When the zinc nickel oxide ZnNi4O5 (C2/m, #12) (at T = 600 K) is calculated with r2SCAN+U, the frequency below which phonons contribute 50% of κL is 78 cm^-1 and the frequency below which phonons contribute 90% of κL is 247 cm^-1.